| Compound | Symmetry | Functional | Remark | Density of states within about 0.2 eV of the Fermi level [states/eV per atom] |
|---|---|---|---|---|
| V3Mo3Sn2 | R32 | LAK | - | 0.472 |
| tetragonal Sc3Rh2Pt | P4/mmm | r2SCAN | doubtful | 0.422 |